Calculated properties

amorphous SiO2 with an OH coverage of 4.1 nm⁻², etch step (*O)2SiF2 + HF(g) + NH3(g) → (*O)SiF3 + *OH + NH3(g) (HF breaking the Si-O back bond, with NH3 as the proton's relay), four-coordinate silicon site, initial bond distances 1.58 and 1.58 Å to fluorine, 1.59 and 1.61 Å to oxygen, 1.45 nm² cell by r2SCAN+rVV10 (remark: a proton is already shared or passed in the adsorbed state; one patch of a glass that a learned potential made; one site of one small amorphous model; the reference surface relaxed to a lower form; the surface is metastable, as it has a lower form) → zero-point contribution to E_coads of both molecules before reaction 0.19 eV